r2SCAN run on RuTaP (space group #216) finished: D_calc = 10.56 g/cm^3, formation energy with respect to competing phases = 219 meV atom⁻¹, crystal binding energy relative to isolated atoms = 6.48 eV per atom